Computed values

Task: estimate the DFT-PBEsol result for tetragonal Ba2CoCuN (P4/mmm).
Answer: mean density of states in a window of roughly ±0.2 eV centred on EF 0.461 states/eV per atom

Q: What does DFT-PBEsol give for SrMgPd2Hg (I-4m2) (on the lattice of SrMgPd2Zn)?
A: The mean density of states in a window of roughly ±0.2 eV centred on EF is 0.360 states/eV per atom, the Hill shear modulus is 20.70 GPa, the Young's modulus (Voigt–Reuss–Hill average) is 58.01 GPa, the elastic stiffness constant C11 is 114.2 GPa, the elastic stiffness constant C12 is 71.93 GPa and the elastic stiffness constant C13 is 101.8 GPa.

Task: estimate the DFT (LDA) result for tetragonal CaFe2C2 (I4/mmm) (at 6 GPa).
Answer: mean density of states in a window of roughly ±0.2 eV centred on EF 0.540 states/eV per atom

Q: What does WC give for tetragonal Mo5Pd (P4/mmm) (in the Ta5Pd lattice)?
A: The mean density of states in a window of roughly ±0.2 eV centred on EF is 1.217 states/eV per atom.

Q: What does rMS-RPBEl give for infinite-layer CaCuO2 (shear strain of +1.8% between the [001] and [100] directions)?
A: The mean density of states in a window of roughly ±0.2 eV centred on EF is 0.176 states/eV per atom, the average Fermi velocity is 6.796 10⁵ m/s, the strain energy Es is 0.412 meV per atom and the shear stress τ is 0.607 GPa.

Q: What does v2-sregTM give for tetragonal BaPdSiGe2 (I4mm) (+0.75% isotropic strain within the (001) plane)?
A: The mean density of states in a window of roughly ±0.2 eV centred on EF is 0.398 states/eV per atom.

Q: What does DFT-r2SCAN give for orthorhombic Ru2CoNiSi4 (Cmmm) (+1% isotropic strain within the (010) plane) (remark: doubtful: the average over energy may be far from the value at the Fermi level itself, and can even change the other way)?
A: The mean density of states in a window of roughly ±0.2 eV centred on EF is 0.610 states/eV per atom.

Q: What does rev-vdW-DF2 give for NiGeSe2 (P4/nmm)?
A: The mean density of states in a window of roughly ±0.2 eV centred on EF is 0.402 states/eV per atom.

Task: estimate the rSCAN result for CaMgTl2Al (I-4m2).
Answer: mean density of states in a window of roughly ±0.2 eV centred on EF 0.237 states/eV per atom

Q: What does SOGGA give for tetragonal CeCoNiSb2 (P4/nmm)?
A: The mean density of states in a window of roughly ±0.2 eV centred on EF is 1.365 states/eV per atom.

Task: estimate the DFT-r2SCAN result for monoclinic Sn2Pb2HgTe5 (Cm).
Answer: mean density of states in a window of roughly ±0.2 eV centred on EF 0.073 states/eV per atom

Task: estimate the r2SCAN+D4+SOC result for orthorhombic Cu2Te (Cmcm) (+2% isotropic strain within the (010) plane).
Answer: mean density of states in a window of roughly ±0.2 eV centred on EF 0.403 states/eV per atom, strain energy Es 2.058 meV per atom and ⟨σ∥⟩ (tension positive) 0.816 GPa

Q: What does DFT-r2SCAN give for tetragonal Ca2Au4AgSn3 (P-4m2) (in the Sr2Au4AgSn3 lattice)?
A: The mean density of states in a window of roughly ±0.2 eV centred on EF is 0.336 states/eV per atom.

Task: estimate the HISS result for monoclinic FeCo3Pt (P21/m) (+0.75% isotropic strain within the (001) plane) (remark: doubtful: the cells may be in different spin or electronic states, so their differences needn't come from the stated change).
Answer: mean density of states in a window of roughly ±0.2 eV centred on EF 0.207 states/eV per atom, degree of spin polarisation around EF -18.12 % and maximum atom-resolved spin moment 3.413 Bohr magnetons

Task: estimate the HSE03 result for rhombohedral Ti4IrNi3 (R-3m).
Answer: mean density of states in a window of roughly ±0.2 eV centred on EF 0.914 states/eV per atom

Q: What does DFT-r2SCAN give for trigonal Ir2Co7Ni (P3m1) (at 20 GPa)?
A: The mean density of states in a window of roughly ±0.2 eV centred on EF is 0.775 states/eV per atom, the degree of spin polarisation around EF is -31.29 % and the maximum atom-resolved spin moment is 1.856 Bohr magnetons.

Q: What does DFT-PBEsol give for rhombohedral La4RhAg2In (R-3m) (+1% isotropic strain within the (0001) plane)?
A: The mean density of states in a window of roughly ±0.2 eV centred on EF is 0.777 states/eV per atom, the strain energy Es is 1.727 meV per atom and the ⟨σ∥⟩ (tension positive) is 1.030 GPa.

Task: estimate the DFT-PBEsol result for tetragonal FeCoPd6 (P4/mmm) (at 5 GPa).
Answer: mean density of states in a window of roughly ±0.2 eV centred on EF 1.290 states/eV per atom, degree of spin polarisation around EF -60.83 % and maximum atom-resolved spin moment 3.241 Bohr magnetons

Q: What does DFT-PBEsol give for orthorhombic ScB2 (Cmcm)?
A: The mean density of states in a window of roughly ±0.2 eV centred on EF is 0.501 states/eV per atom.

Q: What does v2-sregTM give for hexagonal Cu3Sn (P63/mmc) (remark: doubtful)?
A: The mean density of states in a window of roughly ±0.2 eV centred on EF is 0.293 states/eV per atom.

Q: What does MS1 give for tetragonal Sn2SiPTe2 (P-4m2) (in the Ti2SiPTe2 lattice)?
A: The mean density of states in a window of roughly ±0.2 eV centred on EF is 0.415 states/eV per atom.

Task: estimate the TASK result for orthorhombic IrCu4 (Immm).
Answer: mean density of states in a window of roughly ±0.2 eV centred on EF 0.502 states/eV per atom

Task: estimate the DFT (LDA) result for Ta4N5 (I4/m) (-3% biaxial strain in the (100) plane).
Answer: mean density of states in a window of roughly ±0.2 eV centred on EF 0.184 states/eV per atom

Q: What does DFT (LDA) give for rhombohedral IrCo2PdGa4 (R-3m)?
A: The mean density of states in a window of roughly ±0.2 eV centred on EF is 0.555 states/eV per atom, the degree of spin polarisation around EF is -6.07 % and the maximum atom-resolved spin moment is 0.563 Bohr magnetons.